{"compound": "the gas-phase dissociative ionization e⁻ + CF2ICF2I → CF2ICFI + F⁺ + 2 e⁻", "system": "parent molecule: tetrafluoro-1,2-diiodoethane", "method": "r²SCAN-D4//ωB97X-D3(BJ)", "thermochemical reaction threshold ΔE(0 K) [eV]": 22.17}
{"compound": "the gas-phase dissociative ionization e⁻ + SiMe3(nBu) → SiMe2(nBu) + CH3⁺ + 2 e⁻", "method": "B2GP-PLYP-D3(BJ)//ωB97X-D3(BJ)", "remark": "not checked against measurements", "thermochemical reaction threshold ΔE(0 K) [eV]": 13.64}
{"compound": "the gas-phase dissociative electron attachment e⁻ + Ge(SH)3 → Ge(SH)2⁻ + SH", "method": "PBE0-D3(BJ)//ωB97X-D3(BJ)", "remark": "not checked against measurements", "thermochemical reaction threshold ΔE(0 K) [eV]": 0.49}
{"compound": "gas-phase dissociative ionization e⁻ + BH2(NHMe) → BH2⁺ + NHMe + 2 e⁻", "method": "PBE0-D3(BJ)//ωB97X-D3(BJ)", "remark": "not checked against measurements", "thermochemical reaction threshold ΔE(0 K) [eV]": 14.17}
{"compound": "gas-phase ion-pair formation e⁻ + Rh(C5Me5)(cod) → Rh(cod)⁺ + C5Me5⁻ + e⁻", "system": "cod: 1,5-cyclooctadiene", "method": "PBE0-D3(BJ)//ωB97X-D3(BJ)", "remark": "not checked against measurements", "thermochemical reaction threshold ΔE(0 K) [eV]": 8.55}
{"compound": "ion-pair process e⁻ + FeBr(CO)₂ → [FeBr(CO)]⁻ + [CO]⁺ + e⁻ (gas phase)", "method": "CCSD(T)//ωB97X-D3(BJ)", "remark": "not checked against measurements; a ground state's spin is unsure", "thermochemical reaction threshold ΔE(0 K) [eV]": 13.03}
{"compound": "gas-phase dissociative ionization e⁻ + GaMe3(PH3) → GaMe3⁺ + PH3 + 2 e⁻", "method": "B2GP-PLYP-D3(BJ)//ωB97X-D3(BJ)", "remark": "not checked against measurements", "thermochemical reaction threshold ΔE(0 K) [eV]": 8.87}
{"compound": "dissociative electron capture by gaseous MoCl₄I to give MoCl₄ + I⁻", "method": "B2GP-PLYP-D3(BJ)//ωB97X-D3(BJ)", "remark": "not checked against measurements", "thermochemical reaction threshold ΔE(0 K) [eV]": -1.93}
{"compound": "NCO⁻ + AlCl fragmentation channel in DEA to gaseous AlCl(NCO)", "method": "CCSD(T)//ωB97X-D3(BJ)", "remark": "not checked against measurements", "thermochemical reaction threshold ΔE(0 K) [eV]": -0.45}
{"compound": "gas-phase negative ion formation via e⁻ + TaCl₂Br₂ → TaCl₂Br⁻ + Br", "method": "PBE0-D3(BJ)//ωB97X-D3(BJ)", "remark": "not checked against measurements", "thermochemical reaction threshold ΔE(0 K) [eV]": 2.28}
{"compound": "the gas-phase dissociative electron attachment e⁻ + PF2Br → PF2 + Br⁻", "method": "r²SCAN-D4//ωB97X-D3(BJ)", "remark": "not checked against measurements", "thermochemical reaction threshold ΔE(0 K) [eV]": -0.30}
{"compound": "gas-phase ion-pair formation e⁻ + AlCl(OSiMe3) → Al(OSiMe3)⁺ + Cl⁻ + e⁻", "method": "B2GP-PLYP-D3(BJ)//ωB97X-D3(BJ)", "remark": "not checked against measurements", "thermochemical reaction threshold ΔE(0 K) [eV]": 7.93}